First-principles data

Q: What does ωB97M-V//r2SCAN+rVV10 give for the reaction [C4H10O3P]H* + Hf(NMe2)4 → [C4H10O3P]Hf(NMe2)3* + HNMe2 (Hf(NMe2)4 = tetrakis(dimethylamido)hafnium) at a full inhibitor layer of butylphosphonic acid (bound by BuPO3H2 + OH* → PC4H10O3* + H2O; 4.5 per nm²), less one molecule per cell, on hydroxylated monoclinic ZrO₂(1̄11) with 4.5 bridging OH nm⁻² (1.33 nm² cell) (remark: not checked against measurements; the reference layer relaxed to a lower form; the top may be a constrained point on the way into the layer)?
A: The apparent activation energy relative to the separated reactants is -0.86 eV.

Task: estimate the rev-vdW-DF2//r2SCAN+rVV10 result for the reaction [C2H3O2]* + HfCpCl3 → Cl* + [C2H3O2]Hf(C5H5)Cl2* (HfCpCl3 = trichloro(cyclopentadienyl)hafnium) at a full inhibitor layer of acetic acid (bound by AcOH → C2H3O2* + ½ H2; 7.4 per nm²) on pristine W(110) (1.48 nm² cell) (remark: not checked against measurements; from a constrained structure, not a true saddle).
Answer: apparent activation energy relative to the separated reactants 4.21 eV and energy barrier with respect to the adsorbed state 4.72 eV

Task: estimate the r2SCAN+rVV10 result for the reaction Ru(tmm)(CO)3 → C7H5O3Ru* + H* (by C-H scission; Ru(tmm)(CO)3 = tricarbonyl(trimethylenemethane)ruthenium) at a full inhibitor layer of (dimethylamino)trimethylsilane (bound by SiMe3(NMe2) → SiC5H14N* + ½ H2; 2.0 per nm²) on pristine Co(0001) (1.47 nm² cell) (remark: not checked against measurements; the inhibitors move aside, over an unknown barrier; the top may be a constrained point on the way into the layer).
Answer: apparent activation energy relative to the separated reactants -0.12 eV and ΔETS = ETS(with inhibitor) − ETS(without inhibitor), best site on each surface 2.27 eV

Task: estimate the ωB97M-V//r2SCAN+rVV10 result for the reaction O-[C5H13O2Si]* + Hf(MeCp)2Me(OMe) → O-Hf(MeCp)2(OMe)* + [C5H13O2Si]Me (Hf(MeCp)2Me(OMe) = methoxo(methyl)bis(methylcyclopentadienyl)hafnium) at a full inhibitor layer of trimethoxy(propyl)silane (bound by Si(nPr)(OMe)3 + H* → SiC5H13O2* + CH4O; 2.8 per nm²) on a-SiO₂ with a surface OH coverage of 4.1 per nm² (1.45 nm² cell) (remark: not checked against measurements; from a constrained structure, not a true saddle; one patch of a glass that a learned potential made; the slab has a lower form).
Answer: apparent activation energy relative to the separated reactants 2.90 eV and energy barrier with respect to the adsorbed state 3.72 eV

Task: estimate the r2SCAN+rVV10 result for the reaction [C4H7O]* + Ru(EtCp)(dmpd) → dmpd* + [C4H7O]Ru(EtCp)* (Ru(EtCp)(dmpd) = (2,4-dimethylpentadienyl)(ethylcyclopentadienyl)ruthenium) at a full inhibitor layer of butanal (bound by butanal → C4H7O* + ½ H2; 5.6 per nm²), less one molecule per cell, on bare TiN(100) slab (1.78 nm² cell) (remark: not checked against measurements; a structure isn't fully relaxed; from a constrained structure, not a true saddle).
Answer: apparent activation energy relative to the separated reactants 4.09 eV and energy barrier with respect to the adsorbed state 4.89 eV

Q: What does ωB97M-V//r2SCAN+rVV10 give for the reaction Mo(CO)6 → Mo(CO)5* + CO at a full inhibitor layer of 2,2,6,6-tetramethyl-3,5-heptanedione (enol) (bound by Hthd + NH2* → C11H19O2* + NH3; 1.7 per nm²), less one molecule per cell, on non-crystalline Si₃N₄ with 4.3 surface NH₂ and 4.3 surface NH per square nanometer (1.16 nm² cell) (remark: not checked against measurements; its edge-sharing tetrahedra may be unusually reactive; one patch of a glass that a learned potential made; the reference layer relaxed to a lower form; the slab has a lower form)?
A: The apparent activation energy relative to the separated reactants is 0.45 eV, the energy barrier with respect to the adsorbed state is 1.20 eV, the ΔETS = ETS(with inhibitor) − ETS(without inhibitor), best site on each surface is -0.12 eV, the ΔE_rxn (separated reactants → adsorbed products) is 0.08 eV and the ΔEr for non-interacting reactants going to non-interacting products is 0.20 eV.

Q: What does PBE0-D3(BJ) on r2SCAN+rVV10 geometries give for the reaction Si-CH3 + NH3 → Si-NH2 + CH4 of one molecule with one Si-CH3 bond in hydrogenated amorphous silicon carbide (a-SiC:H, 42 at.% H, Si₄₀C₄₄H₆₀ cell) (at one 1.86 Å bond picked for a low product, with the attacked Si bonded to 4 C, and the leaving C to 3 H and 1 Si at angles of 107°, 113° and 114° to the bond) (remark: barely checked against measurements; the glass is a bond-switching model; probably about 0.2 eV too low, to judge by coupled cluster on molecules)?
A: The energy of the transition state with respect to the separated reactants (free molecule and glass) is 2.93 eV and the activation energy relative to the molecule's lowest-energy state next to the bond is 2.61 eV.

Task: estimate the ωB97M-V//r2SCAN+rVV10 result for the reaction GaCl3 → GaCl2* + Cl* on a-Al₂O₃ with a surface OH coverage of 7.2 per nm² (1.11 nm² cell) (remark: r2SCAN+rVV10 missed its lab check on barriers; a higher saddle may lie on the way; one patch of a glass that a learned potential made; other bonds change too; the slab has a lower form).
Answer: apparent activation energy relative to the separated reactants -1.89 eV

Task: estimate the rev-vdW-DF2//r2SCAN+rVV10 result for the reaction O-[C5H13O2Si]* + MoO2Cl2 → O-MoO2Cl* + [C5H13O2Si]Cl at a full inhibitor layer of trimethoxy(propyl)silane (bound by Si(nPr)(OMe)3 + H* → SiC5H13O2* + CH4O; 1.6 per nm²), less one molecule per cell, on a-Ta₂O₅ with a surface OH coverage of 4.7 per nm² (1.27 nm² cell) (remark: not checked against measurements; an unconfirmed saddle; one patch of a glass that a learned potential made; the slab has a lower form).
Answer: apparent activation energy relative to the separated reactants 0.98 eV and energy barrier with respect to the adsorbed state 1.96 eV

Q: What does rev-vdW-DF2//r2SCAN+rVV10 give for the reaction MoO2Cl2 → MoOCl2* + O* at a full inhibitor layer of butylphosphonic acid (bound by BuPO3H2 → PC4H10O3* + ½ H2; 5.7 per nm²) on pristine Ru(0001) (1.57 nm² cell) (remark: not checked against measurements; an inhibitor lifts off the surface, over an unknown barrier; includes a rearrangement of the surface; other bonds change too; the inhibitors move aside, over an unknown barrier; the reference layer relaxed to a lower form; the top may be a constrained point on the way into the layer)?
A: The apparent activation energy relative to the separated reactants is 1.35 eV and the ΔETS = ETS(with inhibitor) − ETS(without inhibitor), best site on each surface is 3.87 eV.

Q: What does ωB97M-V//r2SCAN+rVV10 give for the reaction O-[C8H11O2Si]* + Hf(NMe2)4 → O-Hf(NMe2)3* + [C8H11O2Si]NMe2* (Hf(NMe2)4 = tetrakis(dimethylamido)hafnium) at a full inhibitor layer of trimethoxy(phenyl)silane (bound by SiPh(OMe)3 + H* → SiC8H11O2* + CH4O; 2.5 per nm²) on amorphous HfO2 with 6.7 OH per nm² (1.19 nm² cell) (remark: not checked against measurements; from a constrained structure, not a true saddle; one patch of a glass that a learned potential made)?
A: The apparent activation energy relative to the separated reactants is 3.05 eV and the energy barrier with respect to the adsorbed state is 4.03 eV.

Task: estimate the optB88-vdW//r2SCAN+rVV10 result for the reaction Mo(cht)(CO)3 → Mo(cht)(CO)2* + CO* (Mo(cht)(CO)3 = tricarbonyl(cycloheptatriene)molybdenum) at a full inhibitor layer of 3-hexyne (bound by hexyne → C6H9* + ½ H2; 3.3 per nm²), less one molecule per cell, on pristine Mo(110) (1.54 nm² cell) (remark: not checked against measurements; a spectator ligand has slipped on or left its metal; from a constrained structure, not a true saddle).
Answer: apparent activation energy relative to the separated reactants -1.82 eV and ΔETS = ETS(with inhibitor) − ETS(without inhibitor), best site on each surface 2.83 eV